the reaction SiI3N(C(CH3)(NCH(CH3)2))(CH(CH3)2)* → SiI2N(C(CH3)(NCH(CH3)2))(CH(CH3)2)* + I* on Ni/Si-terminated NiSi(010) (axes b < a < c) was studied in harmonic transition-state theory on r²SCAN+rVV10//rev-vdW-DF2 (remark: the same calculation in rev-vdW-DF2 missed its lab check on barriers; the surface itself rearranges), where its log10 of the backward rate constant in s⁻¹ (300 °C, per site at unit coverages) equals -11.5 and its log10 of the reaction probability per collision from the gas (300 °C) equals -0.2.

Within harmonic transition-state theory on r²SCAN+rVV10//rev-vdW-DF2, the reaction Ru(EtCp)2* + O* → Ru(cyclo[C(CHCH3)CHCHCHCH])(EtCp)* + OH* on Ru(0001) (remark: the same calculation in rev-vdW-DF2 missed its lab check on barriers; an adsorbate's ring lies on the surface, and has nearly left its metal; no saddle, and the path may rise further) is found to have a log10 of the backward rate constant in s⁻¹ (300 °C, per site at unit coverages) of -12.4.

Within harmonic transition-state theory on RPBE//rev-vdW-DF2, the reaction of adsorbed HI with adsorbed F to give adsorbed HF and adsorbed I on Rh(111) pre-covered with 11.9 F atoms per nm² (1.01 nm² of surface per periodic cell) (remark: an adsorbed state may be short-lived; the path may rise further; only an estimate, as no saddle converged) is found to have a log10 of the backward rate constant in s⁻¹ (300 °C, per site at unit coverages) of -14.0.

the step SiH₄* + F* -> SiH₃* + HF* on Si-terminated tetragonal MoSi₂(112) at 16.9 F per nm² precoverage (1.24 nm² of surface per periodic cell) was studied in harmonic transition-state theory on r²SCAN+rVV10//rev-vdW-DF2 (remark: the same calculation in rev-vdW-DF2 missed its lab check on clean surfaces' barriers; the surface itself rearranges; the layer rearranges into a higher form than its reference, and a lower one may exist; the layer has a lower arrangement that the search missed; the layer rearranges into a lower form than its reference; may include a further rebuilding of the surface; the barrier may be too low, as DFT didn't follow the whole path), where its log10 of the backward rate constant in s⁻¹ (300 °C, per site at unit coverages) equals -1.4.